CuHgSe2 in P3m1, no. 156
functional: GGA-PBEsol
elastic stiffness constant C33: 117.4 GPa
elastic stiffness constant C44: 10.88 GPa
Poisson's ratio (Hill): 0.400
isotropic aggregate V_P: 3.270 km s⁻¹
transverse elastic wave velocity in the polycrystal: 1.338 km s⁻¹
Debye temperature from elastic constants: 157.1 K

ClF2Na3 in P-3m1, no. 164
functional: GGA-PBEsol
elastic stiffness constant C33: 61.66 GPa
elastic stiffness constant C44: 26.77 GPa
Poisson's ratio (Hill): 0.248
isotropic aggregate V_P: 5.170 km s⁻¹
transverse elastic wave velocity in the polycrystal: 2.992 km s⁻¹
Debye temperature from elastic constants: 397.9 K

MgSe3Ti in R-3, no. 148
functional: GGA-PBEsol
elastic stiffness constant C33: 99.81 GPa
elastic stiffness constant C44: 26.71 GPa
Poisson's ratio (Hill): 0.314
isotropic aggregate V_P: 4.614 km s⁻¹
transverse elastic wave velocity in the polycrystal: 2.401 km s⁻¹
Debye temperature from elastic constants: 287.0 K

BaP2RhRu in I-4m2, no. 119
functional: GGA-PBEsol
elastic stiffness constant C33: 120.5 GPa
elastic stiffness constant C44: 35.23 GPa
direction-averaged ω_p: 3.513 eV
intraband plasma frequency ω_p (E ∥ ab): 3.920 eV
c-axis Drude plasma frequency: 2.508 eV
orientation-averaged ρλ product: 19.96 10⁻¹⁶ Ω m²

BCa3O3P in P63/mmc, no. 194
functional: PBEsol+D3(BJ)
elastic stiffness constant C33: 112.7 GPa
elastic stiffness constant C44: 39.34 GPa
Poisson's ratio (Hill): 0.223
isotropic aggregate V_P: 7.222 km s⁻¹
transverse elastic wave velocity in the polycrystal: 4.314 km s⁻¹
Debye temperature from elastic constants: 568.5 K

Bi2MgNi2Y in P-3m1, no. 164
functional: HSE
elastic stiffness constant C33: 111.5 GPa
elastic stiffness constant C44: 30.03 GPa
Poisson's ratio (Hill): 0.338
isotropic aggregate V_P: 3.732 km s⁻¹
transverse elastic wave velocity in the polycrystal: 1.847 km s⁻¹
Debye temperature from elastic constants: 227.4 K

CaCo2GeSi in I4mm, no. 107
functional: GGA-PBEsol
elastic stiffness constant C33: 173.9 GPa
elastic stiffness constant C44: 82.18 GPa
direction-averaged ω_p: 3.883 eV
intraband plasma frequency ω_p (E ∥ ab): 3.469 eV
c-axis Drude plasma frequency: 4.601 eV
orientation-averaged ρλ product: 16.03 10⁻¹⁶ Ω m²

Fe2Se3 in R-3c, no. 167
functional: GGA-PBEsol
elastic stiffness constant C33: 182.0 GPa
elastic stiffness constant C44: 99.63 GPa
Poisson's ratio (Hill): 0.251
isotropic aggregate V_P: 5.677 km s⁻¹
transverse elastic wave velocity in the polycrystal: 3.272 km s⁻¹
Debye temperature from elastic constants: 433.6 K

CsGeI6Sb in P312, no. 149
functional: GGA-PBEsol
elastic stiffness constant C33: 10.19 GPa
elastic stiffness constant C44: 3.94 GPa
Poisson's ratio (Hill): 0.344
isotropic aggregate V_P: 1.872 km s⁻¹
transverse elastic wave velocity in the polycrystal: 0.913 km s⁻¹
Debye temperature from elastic constants: 83.75 K

CaLaRu2Sn2 in P4mm
functional: GGA-PBEsol
elastic stiffness constant C33: 104.9 GPa
elastic stiffness constant C44: 16.79 GPa
direction-averaged ω_p: 2.402 eV
intraband plasma frequency ω_p (E ∥ ab): 2.537 eV
c-axis Drude plasma frequency: 2.104 eV
orientation-averaged ρλ product: 24.48 10⁻¹⁶ Ω m²

AlGa5N5P in P3m1, no. 156
functional: GGA-PBEsol
elastic stiffness constant C33: 305.6 GPa
elastic stiffness constant C44: 71.70 GPa
Poisson's ratio (Hill): 0.283
empirical-model Hv: 12.15 GPa
isotropic aggregate V_P: 7.083 km s⁻¹
transverse elastic wave velocity in the polycrystal: 3.897 km s⁻¹

Nb8V in I4/mmm
functional: GGA-PBEsol
elastic stiffness constant C33: 268.7 GPa
elastic stiffness constant C44: 16.57 GPa
Poisson's ratio (Hill): 0.422
isotropic aggregate V_P: 5.081 km s⁻¹
transverse elastic wave velocity in the polycrystal: 1.869 km s⁻¹
Debye temperature from elastic constants: 245.6 K

AgHfZn in P4/nmm, no. 129
functional: GGA-PBEsol
elastic stiffness constant C33: 139.4 GPa
elastic stiffness constant C44: 77.71 GPa
direction-averaged ω_p: 4.625 eV
intraband plasma frequency ω_p (E ∥ ab): 4.670 eV
c-axis Drude plasma frequency: 4.534 eV
orientation-averaged ρλ product: 13.35 10⁻¹⁶ Ω m²

CaCu2GeSi in I4mm, no. 107
functional: GGA-PBEsol
elastic stiffness constant C33: 173.9 GPa
elastic stiffness constant C44: 53.83 GPa
direction-averaged ω_p: 5.963 eV
intraband plasma frequency ω_p (E ∥ ab): 5.482 eV
c-axis Drude plasma frequency: 6.823 eV
orientation-averaged ρλ product: 12.10 10⁻¹⁶ Ω m²

YCoBN in P4/nmm
functional: GGA-PBEsol
elastic stiffness constant C33: 375.1 GPa
elastic stiffness constant C44: 117.3 GPa
Poisson's ratio (Hill): 0.264
isotropic aggregate V_P: 7.511 km s⁻¹
transverse elastic wave velocity in the polycrystal: 4.255 km s⁻¹
Debye temperature from elastic constants: 633.5 K

HfZr2Ru3 in P4/mmm
functional: HSE
elastic stiffness constant C33: 403.9 GPa
elastic stiffness constant C44: 88.42 GPa
Poisson's ratio (Hill): 0.272
isotropic aggregate V_P: 5.688 km s⁻¹
transverse elastic wave velocity in the polycrystal: 3.186 km s⁻¹
Debye temperature from elastic constants: 410.2 K

CGe2Pb2Si in P3m1, no. 156
functional: GGA-PBEsol
elastic stiffness constant C33: 113.0 GPa
elastic stiffness constant C44: 23.49 GPa
highest Γ-point phonon frequency of the simulation cell: 571.4 cm-1
Poisson's ratio (Hill): 0.302
isotropic aggregate V_P: 3.724 km s⁻¹
transverse elastic wave velocity in the polycrystal: 1.984 km s⁻¹

Ge2HfLaPt2 in P-3m1, no. 164
functional: HSE
elastic stiffness constant C33: 160.6 GPa
elastic stiffness constant C44: 48.18 GPa
Poisson's ratio (Hill): 0.310
isotropic aggregate V_P: 4.162 km s⁻¹
transverse elastic wave velocity in the polycrystal: 2.182 km s⁻¹
Debye temperature from elastic constants: 268.0 K

Br5Fr2NbSe in I4mm, no. 107
functional: GGA-PBEsol
elastic stiffness constant C33: 15.80 GPa
elastic stiffness constant C44: 6.59 GPa
Poisson's ratio (Hill): 0.284
isotropic aggregate V_P: 1.862 km s⁻¹
transverse elastic wave velocity in the polycrystal: 1.022 km s⁻¹
Debye temperature from elastic constants: 104.0 K

K2PbSe2 in P-3m1, no. 164
functional: GGA-PBEsol
elastic stiffness constant C33: 24.46 GPa
elastic stiffness constant C44: 13.68 GPa
Poisson's ratio (Hill): 0.343
isotropic aggregate V_P: 2.869 km s⁻¹
transverse elastic wave velocity in the polycrystal: 1.404 km s⁻¹
Debye temperature from elastic constants: 147.7 K

AsB2In2P3 in P-4m2, no. 115
functional: GGA-PBEsol
elastic stiffness constant C33: 173.6 GPa
elastic stiffness constant C44: 20.87 GPa
Poisson's ratio (Hill): 0.369
empirical-model Hv: 4.155 GPa
isotropic aggregate V_P: 5.243 km s⁻¹
transverse elastic wave velocity in the polycrystal: 2.388 km s⁻¹

Ca4SeTe3 in R3m, no. 160
functional: GGA-PBEsol
elastic stiffness constant C33: 39.23 GPa
elastic stiffness constant C44: 1.75 GPa
Poisson's ratio (Hill): 0.450
isotropic aggregate V_P: 3.171 km s⁻¹
transverse elastic wave velocity in the polycrystal: 0.956 km s⁻¹
Debye temperature from elastic constants: 94.33 K

Cu3NbRu3Ta in P4mm, no. 99
functional: GGA-PBEsol
elastic stiffness constant C33: 264.3 GPa
elastic stiffness constant C44: 121.0 GPa
Poisson's ratio (Hill): 0.331
isotropic aggregate V_P: 5.355 km s⁻¹
transverse elastic wave velocity in the polycrystal: 2.692 km s⁻¹
Debye temperature from elastic constants: 375.2 K

SrAl2SiSn in P3m1
functional: GGA-PBEsol
elastic stiffness constant C33: 83.83 GPa
elastic stiffness constant C44: 14.99 GPa
direction-averaged ω_p: 2.606 eV
intraband plasma frequency ω_p (E ∥ ab): 3.036 eV
c-axis Drude plasma frequency: 1.388 eV
orientation-averaged ρλ product: 41.66 10⁻¹⁶ Ω m²